Computed values

Compound	Space group	Case	Method	Remark	Result	measured
Mg4 O9 Ta2	P6_3/m	-	PBEsol	-	min. optical phonon freq. at Γ (imag. as negative) -141.5 cm-1; average high-frequency dielectric constant 3.761; directionally averaged long-wavelength refractive index 1.939; double refraction (ne − no) -0.131	-
Sc3Zn2Sn	P4/mmm	-	HSEsol	-	theoretical E_gap 0.0 eV	-
Al3 Ru4 Zr1	P4/mmm	-	MACE-MPA-0 (machine-learned potential)	-	shear modulus (VRH average) 102.6 GPa; polycrystalline Young's modulus (Hill) 260.9 GPa; elastic stiffness coefficient c11 316.1 GPa; elastic stiffness coefficient c12 127.7 GPa; elastic stiffness coefficient c13 113.8 GPa; elastic stiffness coefficient c33 373.8 GPa	-
Al5 As5 Ga1 Sb1	P3m1	-	PET-OMat-S (machine-learned potential)	-	min. optical phonon freq. at Γ (imag. as negative) 40.68 cm-1; lattice thermal conductivity at 300 K, averaged over x, y and z 24.17 W/(m K); lattice thermal conductivity κ⊥ (normal to c) at 300 K 28.63 W/(m K); c-axis lattice thermal conductivity at 300 K 15.24 W/(m K); directionally averaged lattice thermal conductivity at 300 K without isotope scattering 24.35 W/(m K)	-
CsZnSb	P63/mmc	-	HSE06	-	theoretical E_gap 1.1 eV	-
TaNbPt2	C2/m	-	PBEsol	-	ΔHf -0.7 eV per atom	-
ordered W0.5Mo0.5Si0.5Ge1.5	Amm2	-	PBEsol+DMFT	-	largest persistent d-electron local moment in the paramagnet 0.028 Bohr magnetons; largest instantaneous d-shell moment m_inst 1.697 Bohr magnetons; ratio of the quasiparticle effective mass to the band mass 1.037	-
ordered Cd0.5Zn0.5Se	Cm	-	PBEsol	-	mean atomic volume 25 Å³ per atom	-
Ag1 Bi1 Sr1	I4_1md	under 4 GPa pressure	PBEsol	-	density of states within about 0.2 eV of the Fermi energy 0.377 states/eV per atom	-
Ba2 Cu1 O3	Immm	-	PBEsol	without LO-TO splitting	maximum zone-center phonon frequency (no LO-TO splitting) 471 cm-1	-
C1 N2 Ti3	Immm	-	PET-OMat-S (machine-learned potential)	-	shear modulus (VRH average) 178.6 GPa; polycrystalline Young's modulus (Hill) 434.2 GPa; ν_VRH 0.216; aggregate compressional wave velocity VP 9.751 km/s; transverse sound velocity vt of the polycrystalline aggregate 5.871 km/s; Debye temperature (elastic) 903.0 K	-
La1 Mg2 Zn2	I4/mmm	-	HSE06	-	density of states within about 0.2 eV of the Fermi energy 0.623 states/eV per atom	-
Sc2 Se2 Te1	Immm	under biaxial strain of +1% in the (100) plane	evGW@r2SCAN	-	theoretical minimum direct energy gap 3.076 eV	-
Hg1 I4 Pb2	C2/m	-	PET-OMAD-S (machine-learned potential)	without LO-TO splitting	maximum zone-center phonon frequency (no LO-TO splitting) 111 cm-1	-
C1 In4 N2 O1	I-42m	-	PBEsol on HSE06 bands with spin–orbit coupling	-	mean mobility of electrons over crystal directions at 300 K 4460 cm²/Vs; in-plane (basal) electron mobility at 300 K 4721 cm²/Vs; c-axis component of the electron mobility tensor at 300 K 3937 cm²/Vs; μp at 300 K (isotropic average) 28.43 cm²/Vs; hole mobility within the (001) plane at 300 K 26.57 cm²/Vs; hole mobility along the c axis at 300 K 32.15 cm²/Vs	-
Al4 As3 Ga2 P3	P3m1	-	LDA	-	hole conductivity effective mass (directional harmonic mean) 0.306 mₑ	-
Ti1 Y1 Zr1	P3m1	-	SevenNet-l3i5 (machine-learned potential)	-	bulk modulus 71 GPa	-
Hg3PbS3Te	Pmn21	-	r2SCAN	-	me* 0.31 mₑ	-
O6 Sc2 Sn1 Zn1	R3	-	MACE-MPA-0 (machine-learned potential)	-	shear modulus (VRH average) 59.84 GPa; polycrystalline Young's modulus (Hill) 157.6 GPa; elastic stiffness coefficient c11 252.3 GPa; elastic stiffness coefficient c12 124.2 GPa; elastic stiffness coefficient c13 86.18 GPa; elastic stiffness coefficient c33 207.7 GPa	-
Br4 Cs5 H1	I4/m	-	optPBE-vdW	-	theoretical E_gap 3.0 eV	-
Nb1 Pd1 Rh2	P4/mmm	-	PBEsol	-	bulk modulus 263 GPa	-
geikielite (magnesium titanate)	-	-	r2SCAN	-	theoretical E_gap 4.0 eV	band gap 3.7 eV (geikielite)
Pd1 Si2 V2	Immm	-	PET-OMAD-S (machine-learned potential)	-	bulk modulus 180 GPa	-
Re1 V7	I4/mmm	-	HSE06	-	ΔHf -0.2 eV per atom	-
In2 Mg6 Sr1	P4/mmm	-	HSE06	-	mean atomic volume 26 Å³ per atom	-
Cd1 S3 Zn2	I-4m2	under biaxial strain of +1.5% in the (001) plane	evGW0@r2SCAN	-	theoretical minimum direct energy gap 3.037 eV	-
Cl6 In1 Li2 Na1	R3	under biaxial strain of -0.8% in the (10-10) plane	PET-OMat-S (machine-learned potential)	-	mean atomic volume 23 Å³ per atom	-
Hf1 Se1	P-6m2	-	HSE06	-	mean atomic volume 19 Å³ per atom	-
Ag1 Cl5 F1 Sn1 Tl1	P1	-	PBEsol	-	mean atomic volume 27 Å³ per atom	-
ordered GaTe0.5Se0.5	P-6m2	ε_[11-20] = +1.2%, uniaxial	vdW-DF2	-	mean atomic volume 32 Å³ per atom	-
A15 V3Sn	Pm-3n	-	PBEsol	-	min. optical phonon freq. at Γ (imag. as negative) 92.44 cm-1	-
Sc2 Se1	I4/mmm	-	HSE06	-	min. optical phonon freq. at Γ (imag. as negative) 122.1 cm-1	-